{"formula": "reduced-density amorphous InGaZnO4 (ρ = 5.24 g cm⁻³)", "case": "Ga atom (bonded to 4 O; 3.63 Å from the defect) at interstitial H (charge -1; as a hydroxyl; nearest metals In at 2.5 Å, In at 2.7 Å, Zn at 2.8 Å, In at 2.8 Å and In at 3.1 Å)", "xc": "r²SCAN", "remark": "not checked against measurements; a learned potential made the glass; metals trap two of the electrons, and in HSE06 such forms are almost never as stable as charge +1; includes a lasting rearrangement of the glass; without the cell's charged background, about 0.2 eV higher per unit of positive charge; with the core hole its sign may differ", "initial-state contribution to the Ga 1s binding energy shift from the average over Ga atoms in the defect-free film [eV]": -0.16, "Ga 1s binding energy shift without final-state effects, relative to the same atom in the absence of the defect [eV]": -0.40}